DFT results

crystal; system; theory; remark; Fermi-referenced Ru 3d5/2 XPS binding energy calibrated to a single measured peak [eV]; Ru 3d5/2 binding energy shift relative to the substrate peak [eV]; initial-state component of the Ru 3d5/2 binding energy shift with respect to the substrate line [eV]; final-state term of ΔEB(Ru 3d5/2) relative to the substrate peak [eV]
H-covered Ru(0001) (θ = 1 ML, fcc sites); "surface Ru atom (bonded to 2 H and 9 Ru; level with the adsorbate-free surface's top heavy atom) beside intact adsorbed Hf(NMe2)4, adsorbed at an areal density of 0.99/nm²"; r2SCAN ΔSCF on r2SCAN+rVV10 geometries; "its lab check passed, but had no case like this; partly dissociated, with a bond stretched by over 18%; a bond of the surface opens"; 279.70; -0.29; -0.24; -0.05